Calculated properties

Formula & Space group & Theory & Heat of formation [eV/atom] \\
\hline
Y7Au2Te2 & Imm2 & r²SCAN & -1.0 \\